DFT results

With MACE-MPA-0 (machine-learned potential), we obtain for Sr2Au3Ag4 (space group #69) a lowest optical phonon at the zone centre (negative if imaginary) of 12.88 cm⁻¹. With r2SCAN+rVV10, we obtain for CuGa2Te4 (space group #39) a density of states within about 0.4 eV of the Fermi level of 0.429 states/eV per atom and an energy relative to the I-42m order of 5.691 meV/atom. Calculations on HfZn3AlGa2 (space group #1) with r2SCAN+SOC yield a density of states within about 0.4 eV of the Fermi level of 0.262 states/eV per atom. Calculations on Au8In (space group #139) with PBEsol (remark: doubtful) yield a density of states within about 0.2 eV of the Fermi level of 0.333 states/eV per atom. Calculations on Sc2CuIn3 (space group #156) with LDA yield a volume of 20 Å³ per atom. With HSE06+D3(BJ), we obtain for Ta3SBr7 (space group #8) (uniaxial [010] strain of -1.5%) a calculated band gap of 1.6 eV. With vdW-DF2, we obtain for ordered Na2Li2Hf0.5Ti0.5O4 (space group #2) (remark: doubtful) a hole mass (harmonic mean over directions) of 1.384 m_e. Calculations on Pb5Ge3O8 (space group #107) with PBEsol yield a formation energy of -1.2 eV per atom. Calculations on tungsten monocarbide (space group #129) (biaxially strained by +0.75% in the (100) plane) with r²SCAN yield a density of states within about 0.2 eV of the Fermi level of 0.463 states/eV per atom, a mean Fermi velocity of 7.358 10⁵ m/s, an energy relative to the unstrained cell of 1.952 meV/atom and a mean in-plane stress, positive in tension of 4.474 GPa. Calculations on C13H6Se12 (space group #2) with rVV10 (remark: doubtful: the gap is so narrow that the bands may be inverted) yield a hole mass (harmonic mean over directions) of 0.851 m_e. With WC, we obtain for Pt6SiSb (space group P4/mmm) a density of states within about 0.2 eV of the Fermi level of 0.646 states/eV per atom. Calculations on BeAg2SiTe3S (space group P1) with PBEsol+D3 (remark: doubtful) yield an electron effective mass of 0.30 electron masses. Calculations on CrAu8 (space group #139) with PBEsol yield a volume of 17 Å³ per atom. With PBEsol, we obtain for CoPtNi2Si4 (space group #6) a volume of 12 Å³ per atom. With PBEsol, we obtain for Li2InMnSe4 (space group P2/m) a volume of 20 Å³ per atom. With PBEsol+D3, we obtain for chalcopyrite silver aluminum disulfide (biaxially strained by +1% in the (100) plane) an energy relative to the unstrained cell of 0.803 meV/atom and a mean in-plane stress, positive in tension of 0.626 GPa.